{"compound": "VAl12", "space_group": "Im-3, #204", "method": "PBEsol", "remark": "without LO-TO splitting", "ω_max(Γ) [cm^-1]": 338}
{"compound": "scheelite-type CaMoO4", "space_group": "I41/a, #88", "system": "substitutional lutetium impurity at the calcium site (Lu_Ca), site fraction 1/8", "method": "WC", "remark": "doubtful: the moment doesn't fit the electron count, so bands are partly filled on this k-mesh", "total magnetic moment per cell [μ_B]": 0.886, "max. atomic spin moment ms [μ_B]": 0.256}
{"compound": "VAu4", "space_group": "Fmmm, #69", "system": "neutral hydrogen interstitial (H_i), supercell of 30 atoms, under vanadium-rich conditions", "method": "MACE-MPA-0 (machine-learned potential)", "E_f [eV]": 0.73}
{"compound": "TaMo", "space_group": "P4/nmm, #129", "method": "r2SCAN", "unit cell dimension a [Å]": 3.209, "lattice parameter c [Å]": 12.96}
{"compound": "InAl3P2As2", "space_group": "P1, #1", "system": "neutral phosphorus antisite on the aluminum site (P_Al) (site 3 of 3), 32 atoms/cell", "method": "PBEsol", "calculated largest eigenvalue gap in the neighborhood of the Fermi level [eV]": 0.396, "calculated occupied-unoccupied gap [eV]": 0.396}
{"compound": "In3GaAl2Sb6", "space_group": "P2, #3", "system": "neutral antimony vacancy (V_Sb) (next to 1 Al, 1 Ga and 2 In), 24 atoms per supercell, pure elements as reference", "method": "r2SCAN+D4", "E_f [eV]": 2.77}
{"compound": "In4Bi3SbO8", "space_group": "R-3m, #166", "method": "LDA", "remark": "doubtful: it includes the strain energy of another functional's geometry", "formation energy from the elements [eV per atom]": -1.49}
{"compound": "TiSbTe", "space_group": "C2/m, #12", "system": "neutral antimony antisite on the titanium site (Sb_Ti), 30 atoms per supercell, pure elements as reference", "method": "PET-MAD-S 1.6 (machine-learned potential)", "E_f [eV]": 2.83}
{"compound": "La5CoAu2", "space_group": "Pbam", "method": "HISS", "electronic density of states near the Fermi level (within about 0.4 eV) [states/eV per atom]": 0.802}
{"compound": "(010) Li3OsO4 surface", "space_group": "C2/m, #12", "system": "film 7.2 angstroms in thickness", "method": "r2SCAN", "remark": "not the ground state; doubtful", "electronic density of states near the Fermi level (within about 0.2 eV) [states/eV per atom]": 0.173, "spin polarization P close to the Fermi level [%]": -15.15}
{"compound": "CuAl3As2Se2", "space_group": "P-4m2, #115", "method": "LDA", "calculated largest eigenvalue gap in the neighborhood of the Fermi level [eV]": 0.822, "calculated occupied-unoccupied gap [eV]": 0.822}
{"compound": "AlGaP2Te4Se4", "space_group": "P1, #1", "method": "N12-SX", "conduction-band effective mass [m₀]": 0.63}
{"compound": "SrGaSiH", "space_group": "P3m1", "system": "Al substituting for Ga, 1 in 9", "method": "WC", "remark": "doubtful: it includes the strain energy of another functional's geometry", "substitution energy [eV]": -0.04}
{"compound": "CdHg3Se4", "space_group": "Pmn21, #31", "method": "r2SCAN", "unit cell dimension a [Å]": 8.726, "lattice parameter b [Å]": 7.555, "lattice parameter c [Å]": 7.139}
{"compound": "(101) HfSb2 surface", "space_group": "I4/mcm, #140", "system": "film 9.0 angstroms in thickness", "method": "PBEsol", "specific surface energy [J m⁻²]": 0.87}
{"compound": "SnPt4S7Se3", "space_group": "P3m1, #156", "system": "substitutional aluminum impurity at the platinum site (Al_Pt) (site 3 of 4), site fraction 1/12", "method": "r2SCAN+D3(BJ)", "unit cell dimension a [Å]": 3.614, "lattice parameter c [Å]": 26.51, "doped-site bond distance d_avg, averaged over the 6 nearest neighbours [Å]": 2.429, "volume change per atom [%]": -0.474}
{"compound": "Sc2CuGa3", "space_group": "P3m1", "system": "(11-20) surface, 8.4 Å film", "method": "r2SCAN", "mean NN distance [Å]": 2.583, "height difference between the highest and lowest nuclei in the film [Å]": 6.834, "shortest interatomic distance d_min [Å]": 2.443}
{"compound": "Hf5Te8", "space_group": "C2/m, #12", "system": "neutral hafnium vacancy (V_Hf) (site 3 of 3), supercell of 26 atoms, under hafnium-rich conditions", "method": "HSE06", "remark": "doubtful: it includes the strain energy of another functional's geometry", "E_f [eV]": 1.60}
{"compound": "Sr2Ir2InSi", "space_group": "P4mm", "method": "r2SCAN", "electronic density of states near the Fermi level (within about 0.4 eV) [states/eV per atom]": 0.440}
{"compound": "Na2CdSiSe4", "space_group": "I-42m, #121", "system": "neutral copper interstitial (Cu_i), 32 atoms/cell", "method": "HSE06", "remark": "doubtful: a missing or small moment may come from starting with too little spin, or none", "calculated largest eigenvalue gap in the neighborhood of the Fermi level [eV]": 2.108, "calculated occupied-unoccupied gap [eV]": 0.000}
{"compound": "WMn2", "space_group": "Fd-3m", "system": "neutral W vacancy, 24-atom cell", "method": "LAK", "electronic density of states near the Fermi level (within about 0.4 eV) [states/eV per atom]": 1.153}
{"compound": "Ti5Ru6Zn", "space_group": "C2/m, #12", "method": "optB88-vdW", "electronic density of states near the Fermi level (within about 0.4 eV) [states/eV per atom]": 0.488}
{"compound": "WMo4S8Se2", "space_group": "Cm, #8", "system": "substitutional phosphorus impurity at the sulfur site (P_S) (site 4 of 8), site fraction 1/24", "method": "HSE06", "calculated occupied-unoccupied gap [eV]": 0.000}
{"compound": "argyrodite Li6PO5Br", "system": "neutral bromine vacancy (V_Br), 52 atoms/cell", "method": "HSE06", "calculated largest eigenvalue gap in the neighborhood of the Fermi level [eV]": 4.414, "calculated occupied-unoccupied gap [eV]": 1.412, "total magnetic moment per cell [μ_B]": 1, "max. atomic spin moment ms [μ_B]": 0.009}
{"compound": "RhPtNi2", "space_group": "P4mm", "system": "(110) surface, 7.5 Å film", "method": "r2SCAN", "remark": "doubtful", "workfunction [eV]": 5.09}
{"compound": "(110) SnSTe surface", "space_group": "Imma, #74", "system": "film 8.3 angstroms in thickness", "method": "HSE06", "remark": "doubtful: it includes the strain energy of another functional's geometry", "specific surface energy [J m⁻²]": 0.13}
{"compound": "NiCu3", "space_group": "I4/mmm, #139", "system": "neutral nickel vacancy (V_Ni), supercell of 32 atoms, under copper-rich conditions", "method": "PBEsol", "E_f [eV]": 1.16}
{"compound": "Ti4MoAl3", "space_group": "Cm, #8", "system": "substitutional lead impurity at the aluminum site (Pb_Al) (next to 4 Al, 2 Mo and 6 Ti), site fraction 1/15", "method": "HSE06", "electronic density of states near the Fermi level (within about 0.4 eV) [states/eV per atom]": 0.533}
{"compound": "Sc2Ge2Te5", "space_group": "R3m, #160", "method": "r2SCAN+SOC", "electronic density of states near the Fermi level (within about 0.4 eV) [states/eV per atom]": 0.186}
{"compound": "(11-20) SrAl2H2 surface", "space_group": "P-3m1, #164", "system": "film 13.5 angstroms in thickness", "method": "vdW-DF-C09", "workfunction [eV]": 3.40}
{"compound": "K2NaFeO3", "space_group": "Cmme", "system": "As substituting for O (next to 1 Fe), 1 in 12", "method": "r2SCAN+rVV10", "total magnetic moment per cell [μ_B]": 1, "max. atomic spin moment ms [μ_B]": 3.687}
{"compound": "Sc4AsS3", "space_group": "Cmmm, #65", "method": "r2SCAN", "average volume per atom [A^3/atom]": 18.5}